First-principles data

NbTa2 intermetallic in Fd-3m by DFT (PBEsol) => atomic volume 18.4 Å^3/atom